| Compound | Case | Functional | Remark | Offset of the highest occupied level from that of the polar Pca2_1 phase, aligned at the anions [eV] | ΔE_CBM vs polar Pca21 phase (anion alignment) [eV] |
|---|---|---|---|---|---|
| m-phase ZrO₂ (P21/c) containing lutetium at 12.5% and niobium at 12.5% of all cations | σ = 0, single SQS configuration, Zr₂₄Lu₄Nb₄O₆₄ | HSE06 on r²SCAN+rVV10 geometries | not checked against measurements | -0.02 | -0.22 |
| HfO₂ in the antipolar Pbca structure with a cation-site Ti doping level of 3.12% | σ = 0, single SQS configuration, Hf₃₁TiO₆₄ | HSE06 on r²SCAN+rVV10 geometries | not checked against measurements | -0.12 | -0.05 |
| Sn-doped tetragonal ZrO₂ (P42/nmc) with 6.25% of the cation sites substituted | σ = 0, single SQS configuration, Zr₃₀Sn₂O₆₄ | HSE06 on r²SCAN+rVV10 geometries | not checked against measurements | -0.18 | 0.24 |
| Si-doped Pbcn HfO₂ (6.25 cat.% Si) | σ = 0, single SQS configuration, Hf₃₀Si₂O₆₄ | HSE06 on r²SCAN+rVV10 geometries | not checked against measurements | -0.24 | -0.04 |
| Ca-doped antipolar orthorhombic Pbca HfO₂ with 6.25% Ca on the cation sites and 3.12% charge-compensating O vacancies on the O sites | σ = 0, single SQS configuration, Hf₃₀Ca₂O₆₂ | HSE06 on r²SCAN+rVV10 geometries | not checked against measurements | -0.09 | 0.06 |
| tetragonal (P42/nmc) HfO2 with V on 3.12% of the cation sites and N on 1.56% of the anion sites | stress-free, one quasi-random Hf31VO63N cell | HSE06 on r²SCAN+rVV10 geometries | not checked against measurements; the tetragonal cell is distorted, and is tetragonal only on average | 0.09 | 0.43 |
| m-ZrO₂ (space group P21/c) with substitutional Al at 6.25% and Ga at 6.25% of cation sites plus charge-compensating vacancies at 3.12% of O sites | σ = 0, single SQS configuration, Zr₂₈Al₂Ga₂O₆₂ | HSE06 on r²SCAN+rVV10 geometries | not checked against measurements; the polar phase is strongly distorted | 0.05 | -0.15 |
| Er-doped antipolar orthorhombic Pbca HfO₂ with 18.8% Er on the cation sites and 4.69% charge-compensating O vacancies on the O sites | σ = 0, single SQS configuration, Hf₂₆Er₆O₆₁ | HSE06 on r²SCAN+rVV10 geometries | not checked against measurements; the polar phase is strongly distorted; a more distorted form of the stress-free antipolar phase is lower; 4f levels left out | -0.14 | -0.13 |